Computed values

PET-OMat-S+D3(BJ) (machine-learned potential) predicts that AlGa6As6Sb in #160 has an elastic constant C44 of 33.20 GPa, a Poisson's ratio (Hill average) of 0.252, a Vickers hardness (empirical estimate) of 5.662 GPa, a longitudinal speed of sound in a polycrystal of 4.715 km/s, a transverse speed of sound in a polycrystal of 2.716 km/s and an elastic Debye temperature of 312.5 K.

PET-OMat-S (machine-learned potential) predicts that RuPtAl2 in P4/mmm has an elastic constant C44 of 109.1 GPa, a Poisson's ratio (Hill average) of 0.270, a longitudinal speed of sound in a polycrystal of 5.653 km/s, a transverse speed of sound in a polycrystal of 3.174 km/s and an elastic Debye temperature of 437.1 K.

DFT (PBEsol) predicts that Zn5Hg3S6Te2 in #156 has an elastic constant C44 of 19.06 GPa, a Poisson's ratio (Hill average) of 0.341, a longitudinal speed of sound in a polycrystal of 3.860 km/s, a transverse speed of sound in a polycrystal of 1.896 km/s and an elastic Debye temperature of 221.1 K.

DFT (PBEsol) gives HgMgSeTe in R3m an elastic constant C44 of 10.92 GPa, a Poisson's ratio (Hill average) of 0.365, a longitudinal speed of sound in a polycrystal of 3.207 km/s, a transverse speed of sound in a polycrystal of 1.480 km/s and an elastic Debye temperature of 158.3 K.